DFT results

H adatom on Mo(110) | r2SCAN+rVV10 (remark: not checked against measurements) | adatom binding energy relative to the free atom (negative = bound) -3.141 eV
zinc blende SiGe, pair made of the Si vacancy and B on the Si site, alloy with ordered site occupancies, energetically preferred defect structure taken separately for each charge | HSE06 (remark: it may have changed its form; not checked against measurements) | ΔEf at +2% biaxial strain in the (001) plane, lowest-energy defect orientation, q = 0 201 meV
amorphous In-Ga-Zn-O (In:Ga:Zn = 1:1:4), In atom (bonded to 5 O; 3.82 Å from the defect) at an O vacancy (charge 0; the missing O was bonded to 4 Zn; nearest metals Zn at 1.5 Å, Zn at 1.8 Å, Zn at 1.9 Å, Zn at 2.8 Å and Zn at 3.3 Å) | LAK on r2SCAN geometries (remark: such values missed their lab check, which had only other elements; a learned potential made the glass) | ¹¹⁵In nuclear quadrupole coupling constant (C_Q) 244 MHz
amorphous In-Ga-Zn-O (In:Ga:Zn = 1:2:1), O atom (bonded to 2 Ga and 1 Zn at 1.85 to 1.91 Å), quenched sample no. 4, free of defects | r²SCAN (remark: such values missed their lab check; a learned potential made the glass) | ¹⁷O quadrupolar coupling constant C_Q 5.90 MHz | quadrupole asymmetry parameter η 0.24
otherwise H-passivated 4H-SiC(000-1) surface with bilayer-high steps, reaction SiH2Cl* + H* → SiH2* + HCl(g) (elimination from an adsorbed fragment; the group's Cl leaves with the other site's H, and its Si atom bonds to that site) at an atom of a step's edge and the lower terrace's nearest (Si-SiH2Cl and C-H), in-plane supercell area 2.62 nm² | transition-state theory on HSE06-D3(BJ)//r2SCAN+rVV10 (remark: not checked against measurements) | log₁₀ of the first-order rate constant for barrier crossing at 1100 °C, in s⁻¹ 2.8 | log₁₀ of the first-order rate constant for barrier crossing at 1350 °C, in s⁻¹ 4.4 | log₁₀ of the first-order rate constant for barrier crossing at 1600 °C, in s⁻¹ 5.6
OH-terminated amorphous Al2O3 (7.2 OH nm⁻²), reaction O-H* + MoCl5 → O-MoCl4* + HCl at a full inhibitor layer of butylsilane (bound by SiH3(nBu) + H* → SiC4H11* + H2; 2.7 per nm²), less one molecule per cell,, supercell area 1.11 nm², p_gas = 10 Pa | transition-state theory on optB88-vdW//r2SCAN+rVV10 (remark: not checked against measurements; one patch of a glass that a learned potential made; the slab has a lower form; with estimated vibrations) | log10 of the net rate per site in s⁻¹ at 250 °C, for this reaction in the absence of competing ones 2.1 | log10 of the net rate per site in s⁻¹ at 400 °C, for this reaction in the absence of competing ones 1.4 | log10 of the net rate per site in s⁻¹ at 550 °C, for this reaction in the absence of competing ones 1.0
NH2/NH3-terminated AlN(0001), with NH2 on 3/4 and NH3 on 1/4 of the topmost Al atoms, tetrakis(dimethylamido)molybdenum adsorbed, in-plane cell area 1.00 nm² | HSE06-D3(BJ)//r2SCAN+rVV10 (remark: not checked against measurements; the polar slab has an unscreened field) | adsorption energy of the intact molecule, negative when bound -0.70 eV
a free-standing (111) film of 5 cation layers cut from monoclinic (P21/c) ZrO2, with 1 × (O replaced by 2 F) on each face per 49 Å² cell | r2SCAN+rVV10 (remark: not checked against measurements; the k-mesh can miss a band edge) | electron affinity E_vac − EC (bulk EC, avg. of both faces) 3.77 eV
titanium mononitride (Fm-3m), (9 -1 1) face, unreconstructed stepped surface with (100) terraces, edge termination favoured by PBEsol at midpoint chemical potentials, minimum coordination number 3 (on N), N-enriched by 0.5 atoms per period vs. bulk and terraces | RPBE on rescaled PBEsol geometries (remark: not checked against measurements) | E_vac − EF 3.36 eV
CH3OH adsorbed on Sc/Si-terminated ScSi(010) (axes c < a < b) | rev-vdW-DF2 (remark: the program warned about an electronic state) | ΔE_ZPE upon adsorption 0.04 eV | net QTAIM charge on the adsorbate -0.10 e | work function change upon adsorption at one adsorbate per 1.16 nm² -0.35 eV | maximum harmonic vibrational wavenumber of the adsorbate 3361 cm^-1
Ga-Zn-O in the amorphous phase (Ga:Zn at. ratio 1:1), O atom (of a hydroxyl; neighbours Ga at 1.93 Å (which has 5 O), Zn at 2.05 Å (5 O); H at 0.988 Å; 0.99 Å from the defect) at interstitial H (charge -1; as a hydroxyl; nearest metals Ga at 2.4 Å, Ga at 2.5 Å, Zn at 2.5 Å, Ga at 2.7 Å and Ga at 2.9 Å) | LAK ΔSCF on r2SCAN geometries (remark: a learned potential made the glass; metals trap two of the electrons, and in HSE06 such forms are almost never as stable as charge +1; includes a lasting rearrangement of the glass; without the cell's charged background, about 0.2 eV higher per unit of positive charge) | O 1s core-level binding energy shift relative to the O average in the defect-free film 1.09 eV
amorphous In-Ga-Zn-O (In:Ga:Zn = 10:1:1), O atom (bonded to 2 In and 1 Ga; 2.73 Å from the defect) at interstitial H (charge -1; as H on metal; nearest metals In at 2.0 Å, In at 2.0 Å, In at 2.5 Å, In at 3.0 Å and Zn at 3.1 Å) | LAK on r2SCAN geometries (remark: such values missed their lab check; a learned potential made the glass; usually not the lowest form at this charge) | ¹⁷O quadrupolar coupling constant C_Q 4.42 MHz
gaseous ZrCl2(OMe), name: dichloro(methoxo)zirconium | PBE0-D3(BJ)//ωB97X-D3(BJ) (remark: not checked against measurements) | vertical IE 7.37 eV | adiabatic ionisation energy 7.11 eV | vertical first electron affinity 0.73 eV | adiabatic electron affinity (AEA) 0.80 eV | anion vertical detachment energy 0.85 eV
NH2/NH-terminated amorphous Si3N4 (4.3 NH2/nm², 4.3 NH/nm²), reaction [C4H10N]H* + Hf(NMe2)4 → [C4H10N]Hf(NMe2)3* + HNMe2 (Hf(NMe2)4 = tetrakis(dimethylamido)hafnium) at a full inhibitor layer of butylamine (bound by BuNH2 → C4H11N*; 1.7 per nm²), supercell area 1.16 nm², p_gas = 10 Pa | transition-state theory on r2SCAN+rVV10 (remark: not checked against measurements; an unconfirmed saddle; its edge-sharing tetrahedra may be unusually reactive; one patch of a glass that a learned potential made; other bonds change too; the slab has a lower form; with estimated vibrations) | log10 of the net rate per site in s⁻¹ at 150 °C, for this reaction in the absence of competing ones -2.8 | log10 of the net rate per site in s⁻¹ at 250 °C, for this reaction in the absence of competing ones -3.6 | log10 of the net rate per site in s⁻¹ at 350 °C, for this reaction in the absence of competing ones -4.2
gaseous SiMe2(iBu)⁻, singlet, anion of: isobutyldimethylsilicon | ωB97X-D3(BJ) | Si partial atomic charge (Hirshfeld) -0.14 e | net Hirshfeld charge of each methyl (CH3) ligand -0.26 e | Hirshfeld charge on the isobutyl ligand -0.33 e
CHNH2 adsorbed on the Si-terminated CoSi2(111) surface | rev-vdW-DF2 (remark: this method missed its lab check) | reaction energy to form it from the gases CH4, NH3 and H2 1.21 eV